alpha-germanium(II) telluride, Fᵢ
functional: r2SCAN+rVV10
shortest F–Ge separation, defect charge +1: 1.91 Å

alpha-quartz germanium(IV) oxide [No. 152], Fᵢ
functional: DD-RSH-CAM
remark: the guest may have taken a host atom's site; this charge state isn't settled
shortest F–Ge separation, defect charge +3: 1.83 Å
shortest F–Ge separation, defect charge +2: 1.82 Å